We ran M06-SX on a neutral Zn vacancy in Mg2CdZnO4 (P-4m2) (32-atom cell) and found that its calculated widest gap near the Fermi level is 1.710 eV, its calculated gap between filled and empty levels is 1.710 eV, its net spin moment of the cell is 2 μB and its largest spin moment on one atom is 0.443 μB.

We ran DFT (r2SCAN) on Ru(Ti) in gamma titanium aluminide (6.25% Ru) and found that its density of states within about 0.4 eV of the Fermi level is 0.783 states/eV per atom.